Calculated properties

Q: What does r2SCAN give for the (11-20) surface of RbLi2BiCl6 in R-3 (13.1 Å film) (remark: doubtful: the cells may differ in a second way, such as a distortion that only some of them made, so their differences needn't come from the stated change)?
A: The electron affinity χ is 3.46 eV.

Q: What does optPBE-vdW give for Cd substituting for Al in MgAg6Al in P4/mmm (1 in 4)?
A: The average DOS within approximately ±0.4 eV of the Fermi level is 0.288 states/eV per atom.

Task: estimate the r2SCAN result for Pd substituting for Pb in rock-salt PbTe in Fm-3m (1 in 16).
Answer: lattice parameter along the a axis 6.480 Å, average nearest-neighbor distance at the 6-coordinate dopant site 2.951 Å and atomic volume change ΔΩ/Ω0 -2.577 %

Q: What does PBEsol give for AgPb2ClBr4 in C2/m?
A: The bulk modulus is 37 GPa.

Q: What does mBJ give for the V_Mg× defect in ordered Mg₂Si₀.₂₅Ge₀.₇₅ in #221 (calculated in a cell of 24 atoms)?
A: The calculated maximum gap around the Fermi energy is 0.582 eV and the calculated HOMO-LUMO gap is 0.000 eV.

Q: What does TM give for the (11-20) surface of AgAlSe2 in R-3m (3.7 Å film)?
A: The electron affinity χ is 3.63 eV.

Task: estimate the r2SCAN+D3(BJ)-ATM result for Sn substituting for Te in PtTe2 in P-3m1 (1 in 18).
Answer: average DOS within approximately ±0.4 eV of the Fermi level 0.316 states/eV per atom

Q: What does r2SCAN give for a neutral Xe interstitial in VS2N3Br2 in P-1 (32-atom cell)?
A: The calculated maximum gap around the Fermi energy is 0.833 eV and the calculated HOMO-LUMO gap is 0.833 eV.

Task: estimate the HSE06 result for a (10-10)-oriented AuCuSn₂ surface in #164 (7.3 Å thin film).
Answer: work function φ 4.27 eV

Q: What does MACE-MPA-0 (machine-learned potential) give for AlCo₂Nb in #119?
A: The energy of mixing ΔE_mix (reference states: NbAl₃ and NbCo₃, both in space group I4/mmm) is -31.29 meV atom⁻¹.

Q: What does LDA give for a (10-10) film of WRu5 (about 8 Å thick ({11-20} on the underlying hexagonal axes))?
A: The average DOS within approximately ±0.2 eV of the Fermi level is 1.285 states/eV per atom.

Q: What does r2SCAN give for a (10-10)-oriented HfPo surface in #194 (9.6 Å thin film) (remark: doubtful: the cells may differ in a second way, such as a distortion that only some of them made, so their differences needn't come from the stated change)?
A: The work function φ is 3.83 eV.

Task: estimate the r2SCAN result for the In_Au defect (next to 10 Ag and 2 Au) in Ag₇Au₃ in #2 (1 out of 9).
Answer: average DOS within approximately ±0.4 eV of the Fermi level 0.252 states/eV per atom

Q: What does PBEsol give for C₈NbSi₂Ti₄W in #6?
A: The formation enthalpy is 0.00 eV/atom.

Q: What does AM05 give for a (0 0 1)-oriented AsBaCu surface in #198 (16.5 Å thin film)?
A: The calculated band gap Eg is 0.87 eV.

Q: What does r2SCAN give for LuMg₃N₃O₃Sc₂ in #12?
A: The hole conductivity effective mass (directional harmonic mean) is 0.319 m0, the Hill shear modulus is 141.3 GPa, the aggregate Young's modulus Y (VRH) is 336.5 GPa, the energy of mixing ΔE_mix (reference states: MgScNO and MgLuNO, both in space group P4/mmm) is 7.764 meV atom⁻¹, the ν (Hill average) is 0.191 and the longitudinal sound velocity vl (polycrystalline) is 8.289 km/s.